Formula	Space group	Method	Result
BaAg<sub>2</sub>ZnF<sub>8</sub>	P-1	r²SCAN	2p orbital population per F atom (occupied states) 5.7; occupied F 2p band center relative to the valence band maximum -3.06 eV
C15 NbBe<sub>2</sub>	-	r²SCAN	reflectance at 450 nm 58 %; reflectance at 550 nm 52 %; reflectance at 633 nm 53 %; reflectance at 650 nm 55 %
Y<sub>2</sub>BiTeO<sub>8</sub>	Cmmm	r²SCAN	4d orbital population per Y atom (occupied states) 1.1; yttrium 4d band centre (filled states only, Fermi level at zero) -3.50 eV; 6s orbital population per Bi atom (occupied states) 1.5; bismuth 6s band centre (filled states only, Fermi level at zero) -8.84 eV; 6p orbital population per Bi atom (occupied states) 1.2; bismuth 6p band centre (filled states only, Fermi level at zero) -4.57 eV
C<sub>7</sub>H<sub>7</sub>N<sub>3</sub>O<sub>6</sub>	P-1	r²SCAN + spin-orbit coupling	r2SCAN band gap with spin-orbit coupling 2.47 eV
ScRu<sub>2</sub>Si	Fm-3m	r²SCAN	ε<sub>1</sub> at 633 nm 15; optical dielectric constant (imaginary part, 633 nm) 11
C<sub>12</sub>H<sub>12</sub>O<sub>6</sub>P<sub>2</sub>	P2<sub>1</sub>/c	r²SCAN+rVV10	average electron effective mass 4.90 mₑ
RhPt<sub>3</sub>Al	Cmcm	r²SCAN	average imaginary part of the interband relative permittivity (800–2500 nm) 59
Ca2FeIr4Si3	P-4m2	r²SCAN	V<sub>zz</sub>(Ca) 0.95 ×10²¹ V/m²; asymmetry parameter of the electric field gradient at Ca 0.70; magnitude of the Ca quadrupole coupling constant 0.937 MHz; highest Ca NQR frequency 0.190 MHz; V<sub>zz</sub>(Fe) 1.73 ×10²¹ V/m²; asymmetry parameter of the electric field gradient at Fe 0.00
C4H14CoN2O6P2	C2/c	r²SCAN+rVV10	net magnetic moment μ 0.00 μB per atom
FeON	I4/mmm	r²SCAN	electron effective mass in the ab plane 4.0 mₑ; m<sub>e</sub>* along c 3.6 mₑ
CuP<sub>10</sub>	P-1	r²SCAN+rVV10	shear modulus μ 21.5 GPa; elastic modulus 51.7 GPa; Poisson ratio 0.20; crystallographic density D<sub>x</sub> 2.79 g/cm³; bulk modulus −V(∂P/∂V) 20.0 GPa; Ranganathan–Ostoja-Starzewski anisotropy index 4.4
TaCoCuAl	F-43m	r²SCAN	intraband plasma frequency 0.35 eV; RMS Fermi velocity 1.50 ×10⁵ m/s; bulk resistivity × electron mean free path 676 ×10⁻¹⁶ Ω m²